Calculated properties

We ran DFT-PBEsol on LuSiGeNbO8 (I-4m2) and found that its harmonic average of the effective mass of holes over crystal directions is 3.984 m_0.

When GeZrO₃ (Amm2) (keeping the GeSnO₃ lattice) is calculated with DFT-r2SCAN, the harmonic average of the effective mass of holes over crystal directions is 0.766 m_0.